Computed values

Within r²SCAN+rVV10//rev-vdW-DF2, the reaction Ru(CH2CHCHCH2)(PhEt)* → Ru(CH2CHCHCH2)* + PhEt* on Ru(10-15) precovered with 5.9 NH per nm² (1.69 nm² cell, PhEt: ethylbenzene) (remark: the same calculation in rev-vdW-DF2 missed its lab check on clean surfaces' barriers; the barrier may be far too high, as the path may not begin at the reactant's lowest pose; the layer rearranges into a higher form than its reference, and a lower one may exist; the search may have missed a lower arrangement of the layer) is found to have a transition-state energy referenced to the vapor-phase reactant of -2.15 eV. Within r²SCAN ΔSCF on r²SCAN+rVV10 geometries, a Si atom (in a molecule with no bond to the surface; bonded to H and 3 N) of intact adsorbed SiH(NMe2)3 on hydroxylated alpha-phase Al$_{2}$O$_{3}$ (0001) with 15.3 × 10¹⁴ bridging OH groups per cm² (coverage 0.73 per nm²) (remark: not checked against measurements) is found to have a Si 2p3/2 CLS vs. Si bonded to H and 3 N in gas-phase SiH(NMe2)3 of -0.81 eV, an initial-state part of the Si 2p3/2 shift (relative to Si bonded to H and 3 N in gaseous SiH(NMe2)3) of -0.10 eV and a final-state (screening) part of the Si 2p3/2 shift (relative to Si bonded to H and 3 N in gaseous SiH(NMe2)3) of -0.71 eV. A surface Hf atom (bonded to 5 O, and to O of the adsorbate; 1.1 Å below the adsorbate-free surface's top heavy atom; one of 2 alike) beside intact adsorbed RuO4 on bare monoclinic HfO2(001) (coverage 0.95 per nm²) was studied in PBEsol ΔSCF on r²SCAN+rVV10 geometries (remark: its lab check passed, but had no case like this; the surface is metastable, as it has a lower form; its calibration, in a metal, may not carry over; a bond of the surface opens; less sure for a transition metal in a compound), where its E$_{B}$(Hf 4f7/2) (adsorbate-free surface E$_{vac}$ = 0, calibrated to one experimental line) equals 21.74 eV. A surface N atom (bonded to 2 H and 2 Si; donating an H bond to Br; 0.1 Å below the adsorbate-free surface's top heavy atom) beside reacted HBr (split into Br (with no bond to the surface) and H (on N)) on β-Si3N4(0001) with 6.0 Si-H and 6.0 NH per nm² (coverage 0.67 per nm²) was studied in r²SCAN ΔSCF on r²SCAN+rVV10 geometries (remark: its lab check passed, but had no case like this; other products may be lower), where its E$_{B}$(N 1s) (adsorbate-free surface E$_{vac}$ = 0, calibrated to one experimental line) equals 404.10 eV, its N 1s CLS relative to the substrate component equals 2.61 eV, its N 1s core-level shift excluding final-state screening, relative to the same line of the substrate equals 2.29 eV and its core-hole screening contribution to the N 1s BE shift relative to the substrate signal equals 0.32 eV. The etch step (*O)3SiF + H(g) → (*O)2SiF• + *OH (H• breaking the Si-O back bond, from the O side) on F-terminated α-cristobalite SiO$_{2}$(101) (4.9 F nm⁻²) (1.63 nm² cell) was studied in RPBE//r²SCAN+rVV10 (remark: not checked against measurements), where its adsorption energy E$_{ads}$ before reaction (negative = exothermic) equals 0.08 eV, its product energy relative to the separated reactants equals 0.95 eV and its product energy relative to the separated reactants at the best site found equals 0.62 eV. Within LAK on r²SCAN geometries, a Zn atom (bonded to 4 O; 3.93 Å from the defect) at an O vacancy (charge +2; the missing O was bonded to 1 In and 2 Zn; nearest metals Zn at 1.9 Å, Zn at 2.2 Å, Zn at 2.6 Å, In at 3.0 Å and In at 3.4 Å) in amorphous 1:1:4 indium-gallium-zinc oxide (remark: such values missed their lab check; a learned potential made the glass) is found to have a ⁶⁷Zn NMR quadrupolar coupling parameter C_Q of -14.0 MHz. Within LC-ωPBE-D3(BJ)/SMD//B3LYP-D4 with no outer waters, the aqueous equilibrium [Zn(C2H8N2)2(H2O)2]²⁺ + C2H8N2 ⇌ [Zn(C2H8N2)3]²⁺ + 2 H2O (ligand, in any protonation state: ethylenediamine) (remark: the same calculation in ωB97M-V/SMD missed its lab check; the method's mean absolute error on like measurements is 10.4 log units) is found to have a log stability constant (log₁₀ K) at 25 °C of 9.7. The Ge–Ge complex (GeLa–GeLa) in hexagonal lanthanum(III) oxide (in its lowest form at each charge) was studied in HSE06 (remark: its two charges lie on unlike sites or axes; not checked against measurements), where its thermodynamic transition level ε(0/-2) relative to the valence band maximum at a hydrostatic volumetric strain of -1.5% equals 3.702 eV, its thermodynamic transition level ε(0/-2) relative to the valence band maximum at a hydrostatic volumetric strain of +1.5% equals 3.523 eV, its (0/-2) charge transition level above the VBM at +2% biaxial strain in the (001) plane equals 3.187 eV, its defect level E(0/-2) − E$_{v}$ in the most stable orientation, uniaxially stressed along [100] to -1% strain equals 3.585 eV and its defect level E(0/-2) − E$_{v}$ in the most stable orientation, uniaxially stressed along [100] to +1% strain equals 3.551 eV. An O atom (bonded to 1 Si at 1.60 Å and 1 Ti at 1.85 Å with an angle of 140°; bonded to the added Ti; 3.4 Å into the amorphous SiO2 from the electrode's outer plane) at Ti on Si's site (2.6 Å into the amorphous SiO2 from the electrode's outer plane) in a stack of amorphous SiO2 between Ru(0001) electrodes with 1.1 more O per nm² was studied in PBEsol ΔSCF on r²SCAN geometries (remark: atoms' shifts narrowly missed their lab check; one small model of the interface), where its O 1s core-level shift relative to the same atom in the defect-free structure equals -1.31 eV, its initial-state O 1s binding energy shift relative to the same atom in the defect-free structure equals -0.47 eV and its screening part of the defect-induced O 1s core-level shift (same atom, with vs. without the defect) equals -0.84 eV. Within r²SCAN, an In atom (bonded to 6 O; 2.66 Å from the defect) at interstitial H (charge -1; as a hydroxyl; nearest metals Ga at 2.5 Å, In at 2.7 Å, Ga at 2.7 Å, Ga at 2.9 Å and Ga at 2.9 Å) in amorphous In-Ga mixed oxide with a molar In-to-Ga ratio of 1:5 (remark: such values missed their lab check, which had only other elements; a learned potential made the glass; metals trap two of the electrons, and in HSE06 such forms are almost never as stable as charge +1) is found to have a C_Q(¹¹⁵In) of -267 MHz and an EFG tensor asymmetry of 0.69. The N–H complex (N$_\text{O}$–H$_\text{i}$) in bixbyite indium sesquioxide (#206) (net spin 1 μB at charge +3 and 0 μB at charge +2, in a metastable form at charge +2) was studied in r²SCAN (remark: it has rearranged away from the named sites; one charge is never the lowest (negative U); the pair isn't bound at some charges; the host also self-traps holes; such barriers missed their lab check, and real ones can be far lower), where its classical hole capture barrier at charge +2 from the configuration coordinate diagram equals 0.09 eV and its activation barrier for capture of a hole at charge +2, Marcus model equals 0.08 eV. GaAlAs$_{2}$:Zn (P-4m2, 12.5% of Al sites, [Zn] = 1.4×10²¹ cm⁻³) (ordered alloy, periodic array of neutral dopants, at the undoped r2SCAN lattice, no spin-orbit coupling) was studied in TASK on r²SCAN geometries (remark: not checked against measurements), where its root-mean-square matrix element for hole scattering by dopants, multiplied by the cell volume, at wavevector transfer 0.78 Å⁻¹ and 0.23 eV from the band edge equals 86 eV Å³. Within r²SCAN, the P-4m2 phase of Si$_{3}$Ge with antimony substituted for 1.04% of its silicon atoms (3.8×10²⁰ dopants per cm³) (ordered alloy, periodic array of neutral dopants, site beside 2 Si and 2 Ge, at the undoped r2SCAN lattice, site symmetry mm2, no spin-orbit coupling) (remark: not checked against measurements; another form is close in energy, and other methods may prefer it) is found to have a free-electron-to-donor ratio n/N$_{D}$ of 1. The band of the symmetric Si-C stretch of CH3 bonded to Si (one mode per cell) at the reacting site after the step SiMe3* → SiMe2* + Me* (earlier: SiMe3(NMe2) dissociates at its bond to NMe2) on clean (111) surface of aluminum (1.1 nm² cell) was studied in r²SCAN+rVV10 (remark: such values missed their lab check in r2SCAN+rVV10; the product may have lower forms), where its vibrational frequency in the harmonic approximation equals 614 cm^-1 and its vibrational wavenumber in the harmonic approximation with hydrogen exchanged for deuterium equals 569 cm^-1. cubic SrTiO$_{3}$ (Pm-3m) doped with Ce on 6.25% of the Sr sites (1.0×10²¹ cm⁻³) (periodic array of neutral dopants, at the undoped r2SCAN lattice, no spin-orbit coupling) was studied in TASK on r²SCAN geometries (remark: not checked against measurements; forms that distort the whole host were lower), where its mean energy of the second-lowest minority-spin Ce f level in the conduction band (above the valence band edge) equals 5.06 eV, its bottom of the second-lowest minority-spin Ce f level in the conduction band (above the valence band edge) equals 5.01 eV, its top of the second-lowest minority-spin Ce f level in the conduction band (above the valence band edge) equals 5.14 eV, its filling of the second-lowest minority-spin Ce f level in the conduction band equals 0.0 % and its share on Ce of the second-lowest minority-spin Ce f level in the conduction band equals 63 %. An In atom (bonded to 4 O and 1 H; to 5 O without the defect; 1.86 Å from the defect) at interstitial H (charge -1; as H on metal; nearest metals Zn at 1.7 Å, In at 1.8 Å, In at 2.6 Å, In at 3.3 Å and Ga at 3.7 Å) in amorphous In-Ga-Zn oxide (In:Ga:Zn = 3:2:1) was studied in LAK on r²SCAN geometries (remark: such values missed their lab check, which had only other elements; a learned potential made the glass; usually not the lowest form at this charge), where its C_Q(¹¹⁵In) equals -150 MHz. The N–N complex (NO–NO) in IGZO (InGaZnO$_{4}$) (#10) (Ga and Zn ordered in rows, charge -1, spin 1/2, on the O site with 2 Ga and 2 Zn at a mean 2.03 Å and the O site with 2 Ga and 2 Zn at a mean 2.03 Å, about C1 symmetry, nucleus: Zn with 1 N at 1.98 Å and 3 O at 1.98 to 2.01 Å, 1.98 Å from the atom with the most spin) was studied in r²SCAN on HSE06 geometries (remark: the isotropic part lacks core polarization), where its ⁶⁷Zn Fermi contact parameter a equals -25.7 MHz and its b(⁶⁷Zn) (hyperfine convention A∥ = a + 2b) equals -1.73 MHz. Within ωB97X-D3(BJ), the transition state of the gas-phase oxygen transfer Mo(EtCp)2 + N2O → MoO(EtCp)2 + N2 (triplet path) is found to have a magnitude of the imaginary wavenumber of 501 cm^-1, a sum of Hirshfeld atomic charges Σq over the fragment from reactant 1 of 0.37 e and an integrated spin density on the atoms of reactant 1 of 1.02. The Al–F complex (Al$_\text{Si}$–F$_\text{i}$) in 4H-silicon carbide (on the hexagonal site of Si, net spin 0 μB at charge 0 and 1 μB at charge -1, in a metastable form at charge 0) was studied in DD-r²SCAN (remark: a lower electronic state was found; one charge is never the lowest (negative U); from an extrapolated curve; such values missed their lab check), where its Franck–Condon relaxation energy in charge state -1 after a vertical transition from charge state 0 equals 3.75 eV. An O atom (bonded to 2 Ga and 1 Zn; 3.74 Å from the defect) at interstitial H (charge -1; as a hydroxyl; nearest metals Ga at 2.2 Å, Zn at 2.5 Å, Ga at 2.5 Å, Ga at 2.7 Å and Ga at 3.1 Å) in amorphous Ga-Zn oxide (Ga:Zn = 5:1) was studied in r²SCAN (remark: such values missed their lab check; a learned potential made the glass; metals trap two of the electrons; includes a lasting rearrangement of the glass), where its ¹⁷O quadrupole coupling constant (C_Q) equals -4.86 MHz and its EFG tensor asymmetry equals 0.60. Within PBEsol, the band of the Ga-N stretch of N bonded to three Ga and Hf (mixed with the symmetric Hf-N stretch of N bonded to three Ga and Hf; the higher in wavenumber of 2 such; one mode per cell) at the reacting site after the step HfCl4 → HfCl3* + Cl* on bare (10$\bar{1}$0) surface of GaN (1.0 nm² cell) (remark: the product may have lower forms) is found to have a vibrational frequency in the harmonic approximation of 504 cm^-1. polar orthorhombic (Pca21) Hf0.5Zr0.5O2 with Y on 12.5% of the cation sites and Mo on 6.25% of the cation sites (stress-free, one quasi-random Hf13Zr13Y4Mo2O64 cell) was studied in r²SCAN+rVV10, where its direction-averaged clamped-strain static permittivity equals 24.7, its static relative permittivity ε$_{r}$ along the long axis a at constant strain equals 20.2, its strain-clamped static dielectric constant ε$_{bb}$ equals 27.0 and its ε$_{c}$ at fixed strain (static, polar axis) equals 26.9. monoclinic Hf$_{0.5}$Zr$_{0.5}$O$_{2}$, space group P21/c, doped with praseodymium (6.25% of cation sites) and containing 1.56% compensating oxygen vacancies (stress-free, one quasi-random Hf15Zr15Pr2O63 cell) was studied in r²SCAN+rVV10 (remark: not checked against measurements), where its mean high-frequency relative permittivity equals 4.69. An ordered monolayer of the carboxylic acid C8H8O2 (R-COOH → RCOO* + H*, R = benzyl, H* on a surface anion) on bare Cu2O(111) (3.23 molecules per nm², 1 per cell) was studied in rev-vdW-DF2 (remark: this kind of calculation missed its lab check; such changes were mostly too negative; a non-stoichiometric surface may be more stable; protons moved, so the layer isn't quite the equation's product; includes a rearrangement of the surface), where its ΔΦ (vacuum level shift, no band bending) equals -1.14 eV.